| formula | space group | theory | result |
|---|---|---|---|
| Sr4RuO6 | R-3c | r²SCAN | dω_max/dP 5.0 cm-1/GPa; mode Grüneisen parameter of the highest-frequency phonon 0.91; lowest Grüneisen parameter among modes from 50 cm-1 upward 0.82; K0 105 GPa |
| ScPtIn | P-62m, No. 189 | r²SCAN | dω_max/dP 2.9 cm-1/GPa; mode Grüneisen parameter of the highest-frequency phonon 1.52; lowest Grüneisen parameter among modes from 50 cm-1 upward 1.0; K0 117 GPa |
| Fe5Ni2 | I4/mmm | r²SCAN | dω_max/dP 2.7 cm-1/GPa; mode Grüneisen parameter of the highest-frequency phonon 1.58; lowest Grüneisen parameter among modes from 50 cm-1 upward 1.44; K0 184 GPa |
| Pt5AgSi | P4/mmm, No. 123 | r²SCAN | dω_max/dP 3.4 cm-1/GPa; mode Grüneisen parameter of the highest-frequency phonon 1.96; lowest Grüneisen parameter among modes from 50 cm-1 upward 1.96; K0 218 GPa |
| BaBiSbO6 | P-31c, No. 163 | r²SCAN | dω_max/dP 5.5 cm-1/GPa; mode Grüneisen parameter of the highest-frequency phonon 0.67; lowest Grüneisen parameter among modes from 50 cm-1 upward -0.8; K0 78 GPa |
| Zr5Sn3Se | P6_3/mcm, No. 193 | r²SCAN | dω_max/dP 3.7 cm-1/GPa; mode Grüneisen parameter of the highest-frequency phonon 1.55; lowest Grüneisen parameter among modes from 50 cm-1 upward 1.1; K0 116 GPa |
| Ba2InO3F | P4/nmm, No. 129 | r²SCAN | dω_max/dP 11.8 cm-1/GPa; mode Grüneisen parameter of the highest-frequency phonon 1.82; lowest Grüneisen parameter among modes from 50 cm-1 upward 0.42; K0 90 GPa |
| Zn(NH3)CO3 | Pna2_1, No. 33 | r²SCAN+rVV10 | dω_max/dP 1.8 cm-1/GPa; mode Grüneisen parameter of the highest-frequency phonon 0.01; K0 23 GPa |
| Ag2ZnSiTe4 | I-42m, No. 121 | r²SCAN+rVV10 | dω_max/dP 7.2 cm-1/GPa; mode Grüneisen parameter of the highest-frequency phonon 1.03; lowest Grüneisen parameter among modes from 50 cm-1 upward -0.5; K0 50 GPa |
| Pt5InSi | P4/mmm, No. 123 | r²SCAN | dω_max/dP 3.4 cm-1/GPa; mode Grüneisen parameter of the highest-frequency phonon 2.03; lowest Grüneisen parameter among modes from 50 cm-1 upward 2.03; K0 221 GPa |
| Cr4SnSe8 | F-43m, No. 216 | r²SCAN | dω_max/dP 5.4 cm-1/GPa; mode Grüneisen parameter of the highest-frequency phonon 0.95; lowest Grüneisen parameter among modes from 50 cm-1 upward 0.0; K0 51 GPa |
| Zr3Zn3N | Fd-3m, No. 227 | r²SCAN | dω_max/dP 5.5 cm-1/GPa; mode Grüneisen parameter of the highest-frequency phonon 1.43; lowest Grüneisen parameter among modes from 50 cm-1 upward 1.0; K0 139 GPa |